r2SCAN meta-GGA gives cubic TiVRuSn (F-43m) a magnetic moment at the Ti site of 0.13 μB, a magnetic moment at the V site of 2.37 μB and a magnetic moment at the Ru site of 0.10 μB.
r²SCAN+rVV10 predicts that rhombohedral Ag6ReBr12 (R-3) has a magnetic moment at the Ag site of -0.09 μB and a magnetic moment at the Re site of 1.58 μB.
r²SCAN+U predicts that rhombohedral CsIn2NpI6 (R3) has a magnetic moment at the Np site of 3.87 μB.
r2SCAN meta-GGA gives CsK2PdF6 (P21/c) a magnetic moment at the Pd site of 0.61 μB.
r2SCAN meta-GGA gives tetragonal Sc6Ga2C (P4/mmm) a magnetic moment at the Ga site of -0.04 μB.
r2SCAN meta-GGA predicts that Pd8Pt (I4/mmm) has a magnetic moment at the Pt site of 0.44 μB.
r²SCAN+rVV10 predicts that cubic GaTa4Te4S4 (F-43m) has a magnetic moment at the Ta site of 0.13 μB.
r2SCAN meta-GGA predicts that orthorhombic VRu2Ir (Amm2) has a magnetic moment at the Ir site of -0.08 μB.